Calculated properties

monoclinic HfO2 in P21/c, interstitial Ti, charge -1, spin 1/2, about C1 symmetry, nucleus: O with 1 Ti at 2.15 Å and 4 Hf at 2.15 to 2.27 Å, 2.15 Å from the atom with the most spin by DD-PBE0 on HSE06 geometries -> ¹⁷O Fermi contact term -9.52 MHz, axial component of the ¹⁷O hyperfine tensor, (A∥ − A_iso)/2 -0.58 MHz, quadrupolar coupling constant χ of oxygen-17 1.55 MHz, local spin population from Voronoi analysis 0.004 electrons
alpha-quartz silica in P3_221, No. 154, B_Si-N_O associate, charge 0, spin 1, about C1 symmetry, nucleus: O with 1 B at 1.42 Å and 1 Si at 1.59 Å, 2.45 Å from the atom with the most spin by PBEsol on HSE06 geometries (remark: the ground state is unsure; HSE06, which gave the structure, may spread the hole too far) -> ¹⁷O Fermi contact term 0.14 MHz, axial component of the ¹⁷O hyperfine tensor, (A∥ − A_iso)/2 -4.46 MHz, quadrupolar coupling constant χ of oxygen-17 -5.89 MHz, local spin population from Voronoi analysis 0.057 electrons